Simulation summary

Compound & Space group & Functional & Density of states at the Fermi level [per eV per atom] \\
\hline
Pd$_{12}$La$_{2}$Sb$_{7}$ & P-3 & r2SCAN & 0.33 \\
FrHgF5 & Imma & r2SCAN & 0.42 \\
Mg3PdAl3Sn2 & P-62m & r2SCAN & 0.18 \\
SrYCu2 & Amm2 & r2SCAN & 0.73 \\
PtPd$_{3}$Ni$_{3}$ & R-3 & r2SCAN & 0.94 \\
GaNi$_{2}$La$_{5}$ & I4/mcm & r2SCAN & 0.68 \\
Ti$_{2}$RhS$_{4}$ & C2/m & r2SCAN & 0.53 \\
AlInAu$_{2}$La & P4/nmm & r2SCAN & 0.58 \\
Sn$_{2}$In$_{6}$Sr & P-3m1 & r2SCAN & 0.35 \\
IrNiW$_{2}$ & Pmmm & r2SCAN & 0.63 \\
ScPd8Bi2 & Immm & r2SCAN & 0.33 \\
AgZrSc$_{2}$ & Imm2 & r2SCAN & 0.71 \\
Cu4SBr3 & Pmn21 & r2SCAN & 0.66 \\
Al$_{12}$Ni$_{7}$Mg$_{2}$ & P-6 & r2SCAN & 0.34 \\
Ru$_{3}$Y$_{2}$Ge & R-3m & r2SCAN & 0.71 \\
TlCrSeO6 & P312 & r2SCAN & 0.034 \\
Fe$_{3}$MnCr$_{4}$Zr$_{4}$ & Amm2 & r2SCAN & 0.66 \\
Ag$_{2}$SbTeSe$_{2}$ & Cmc2$_{1}$ & r2SCAN+rVV10 & 0.45 \\
Mg4Ga2Bi & I-4m2 & r2SCAN & 0.23 \\
SnRu$_{6}$Zr$_{5}$ & Immm & r2SCAN & 0.14 \\
RuFeY$_{2}$Si$_{2}$ & P-4m2 & r2SCAN & 0.47 \\
PtIrRhZr & Pmmm & r2SCAN & 0.50 \\
YLa$_{3}$Ge$_{2}$ & Immm & r2SCAN & 0.66 \\
VPdB & Cmcm & r2SCAN & 0.66 \\
ZnMgSc & P6$_{3}$/mmc & r2SCAN & 0.57 \\
η2-AlCu & - & r2SCAN & 0.19 \\
Sc$_{3}$NiI$_{3}$ & P2$_{1}$/m & r2SCAN+rVV10 & 0.35 \\
Sr2Au4In2Ga & I4/mmm & r2SCAN & 0.35 \\
AuMgSc$_{2}$ & P4/mmm & r2SCAN & 0.28 \\
Ir$_{2}$RhNiLa$_{6}$ & R3 & r2SCAN & 0.70 \\
V6W5Ge & Immm & r2SCAN & 0.64 \\
HfTi3Bi2 & C2/m & r2SCAN & 0.52 \\